- Zn3AsI3 (space group Pm): MS-PBEl hole mass (harmonic mean over directions) 0.324 m_e
- hexagonal SrPdP (space group #187): mBEEF volume 22.2 Å³ per atom
- tetragonal Ti4IrAu (space group #123): r2SCAN+SOC energy of formation -0.59 eV per atom
- rhombohedral LaY3O6 (space group #146): r²SCAN energy of formation -3.79 eV per atom